First-principles data

gaseous AsH2(hmds), name: (bis(trimethylsilyl)amino)arsine by ωB97X-D3(BJ) -> As–H distance (center to ligand) 1.526 Å, As–N interatomic distance 1.848 Å, H-As-H bond angle 92 °, smallest ∠(H–As–N) 98 °, maximum bond angle θ(H-As-N) 99 °